With SOGGA, we obtain for a neutral Zn-on-Cu antisite in MgScCuZn (space group F-43m) (32-atom cell, from the pure elements) (remark: doubtful: it includes the strain energy of another functional's geometry) an energy of formation of -0.30 eV.
Calculations on the sodium borohydride (110) surface (space group P4$_{2}$/nmc, tetragonal) (9.0 Å thick film) with GGA-PBEsol yield a conduction band minimum below the vacuum level of 0.90 eV.
Calculations on fergusonite yttrium niobate with vdW-DF-cx yield a ΔH$_{f}$ of -3.43 eV per atom.
With r2SCAN meta-GGA, we obtain for the Ti$_{2}$Ru$_{3}$Sb$_{2}$ (11-20) surface (space group R3m, rhombohedral) (10.9 Å thick film) an average distance from each atom to its closest neighbor of 2.572 angstrom, a film thickness (nucleus to nucleus) of 9.170 angstrom and a shortest interatomic contact of 2.386 angstrom.
Calculations on VPd$_{2}$Cu (space group P4/mmm, tetragonal) with r2SCAN meta-GGA yield an average volume per atom of 13.6 A^3/atom.
Calculations on CuAl$_{2}$Se$_{4}$ (space group P-42m, tetragonal) with r2SCAN meta-GGA yield a lattice parameter a of 5.295 angstrom and a c-axis length of 5.839 angstrom.
Calculations on a neutral Fe-site vacancy (site 3 of 4) in Fe$_{4}$Co$_{5}$Ni$_{7}$ (space group P2/m, monoclinic) (cell size N$_{atoms}$ = 32) with r2SCAN meta-GGA yield an average outward relaxation of the first-neighbor shell around the defect of -0.039 angstrom and a maximum host-atom displacement Δr$_{max}$ of 0.078 angstrom.
As measured, bulk Nb3Se4 (Nb3Te4 type, P63/m) has a band gap of 0 eV (a metal, no gap). Calculations on the (0001) surface of Nb3Se4 (space group P63/m) (8.6 Å film) with HSE06 hybrid DFT yield a calculated E$_{gap}$ of 0.00 eV.